First-principles data

Within HSE06, LaYCu<sub>2</sub>O<sub>4</sub> (#10) (remark: doubtful: it includes the strain energy of another functional's geometry) is found to have an energy of mixing from LaCuO2 and YCuO2 in the R-3m structure of 16.94 meV/atom.